Formula & System & Functional & Remark & Isotropic As-75 hyperfine coupling of the atom with the most spin (charge state +1) [MHz] \\
\hline
an As dangling bond (backed by two Ga) with Se in place of the As near the interface of Al2O3 on As-terminated GaAs(001) & 0.7 Å into the GaAs from interface 1, the upper As-terminated (001) face of GaAs against Al2O3 & HSE06 & one site in one model; this method missed its lab check & 123.4 \\